Computed values

An O atom (bonded to 2 In and 2 Zn at 2.10 to 2.37 Å) in amorphous InGaZnO4 of low density (4.75 g/cm³) (defect-free, quenched sample 2) was studied in DFT-r2SCAN (remark: such values missed their lab check; a learned potential made the glass), where its quadrupole coupling C_Q of ¹⁷O equals -2.05 MHz and its field-gradient asymmetry η equals 0.43.